Calculated properties

Within r²SCAN, the (001) surface plane of cubic neptunium antimonide in Fm-3m, cubic (15.3 Å thick) is found to have a net magnetization of 2.00 μ_B/atom.

tetragonal Fe4RhPd4 in I4/mmm, tetragonal was studied in r²SCAN, where its net magnetization equals 1.69 μ_B/atom.